Compound  System  Method  Remark  Result
Cl/Al(110) at a coverage of 13.3 atoms/nm²  recoil ejection of AlCl from the surface, kick along the outward normal to the group fragment of 1 Al and 1 Cl as a whole with ligands that it shared with its neighbours, which has 6 Al-Al and 1 Cl-Al bonds to the surface and whose Al lies 5.69 Å below the highest atom, 0.90 nm² cell at 0 K, one trajectory after a recoil of 6.039 eV, the departing fragment being the kicked atoms with any ligands that hung on them, less any that have broken away  r²SCAN molecular dynamics  may be off, as the trajectory didn't conserve energy well  fragment rise at 13.57 fs 0.57 Å; fragment rise at 27.28 fs 1.08 Å; fragment rise at 44.15 fs 1.58 Å; fragment rise at 63.77 fs 2.00 Å; fragment rise at 97.7 fs 2.55 Å; fragment rise at 140.55 fs 3.02 Å
fluorinated monoclinic HfO2(001), with 7.6 bridging F per nm²  recoil ejection of Hf from the surface, kick along the outward normal to the Hf atom, which has 4 Hf-O and 2 Hf-F bonds to the surface and lies 1.13 Å below the highest atom, 1.06 nm² cell at 0 K, one trajectory after a recoil of 17.35 eV, the departing fragment being the kicked atoms with any ligands that hung on them, less any that have broken away  r²SCAN molecular dynamics  may be off, as the trajectory didn't conserve energy well  fragment rise at 138.08 fs 3.51 Å; fragment rise at 181.38 fs 4.01 Å; fragment rise at 225.27 fs 4.52 Å; fragment rise at 278.78 fs 5.01 Å; fragment rise at 330.17 fs 5.52 Å; fragment rise at 371.67 fs 6.03 Å
H/Mo(110) at a coverage of 1.2 atoms/nm²  recoil ejection of MoH from the surface, MoH with its shared ligands kicked outward normal to the surface, its Mo bonded to 10 surface Mo atoms and its H atoms making 2 bonds to surface Mo, Mo 1.11 Å under the uppermost atom, 0.84 nm², 0 K, one run at 7.852 eV recoil, fragment being the kicked atoms carrying any ligands that held on, minus any that split away  r²SCAN molecular dynamics  -  fragment rise at 143.29 fs 3.51 Å; fragment rise at 186.95 fs 4.00 Å; fragment rise at 236.82 fs 4.51 Å
(0001)-oriented fluorinated α-Al2O3 with 5.1 terminal F per nm² and 5.1 bridging F per nm²  recoil ejection of AlF from the surface, one trajectory at a recoil energy of 33.07 eV, collective outward-normal kick to AlF including bridging ligands, 5 Al-O and 2 F-Al surface bonds, Al 3.24 Å below the highest atom, 1.37 nm² cell, 0 K, departing species defined as the kicked atoms and any ligands hanging on them, excluding any that split off  r²SCAN molecular dynamics  -  fragment rise at 124.87 fs 6.53 Å; fragment rise at 152.17 fs 7.02 Å
Si(100)(2×1) with H–Si–Si–H dimers after replacement of H by I to a coverage of 6.8 × 10¹⁴ atoms/cm²  recoil ejection of SiI from the surface, kick along the outward normal to the group SiI as a whole, which has 3 Si-Si bonds to the surface and whose Si lies 2.45 Å below the highest atom, 1.18 nm² cell at 0 K, one trajectory after a recoil of 27.43 eV, the departing fragment being the kicked atoms with any ligands that hung on them, less any that have broken away  r²SCAN molecular dynamics  -  fragment rise at 9.01 fs 0.52 Å; fragment rise at 18.32 fs 1.05 Å; fragment rise at 27.76 fs 1.56 Å; fragment rise at 37.35 fs 2.06 Å; fragment rise at 47.11 fs 2.56 Å; fragment rise at 57.09 fs 3.06 Å
initially bare monoclinic ZrO2(-111), then modified (O replaced by 2 F: 10.5 per nm²)  recoil ejection of ZrF from the surface, kick along the outward normal to the group ZrF as a whole with ligands that it shared with its neighbours, which has 3 Zr-O, 4 Zr-F and 1 F-Zr bonds to the surface and whose Zr lies 4.33 Å below the highest atom, 1.33 nm² cell at 0 K, one trajectory after a recoil of 19.78 eV, the departing fragment being the kicked atoms with any ligands that hung on them, less any that have broken away  r²SCAN molecular dynamics  may be off, as the trajectory didn't conserve energy well  fragment rise at 84.69 fs 3.54 Å; fragment rise at 101.42 fs 4.03 Å; fragment rise at 123.56 fs 4.50 Å; fragment rise at 160.08 fs 5.02 Å; fragment rise at 193.18 fs 5.50 Å; fragment rise at 231.7 fs 6.01 Å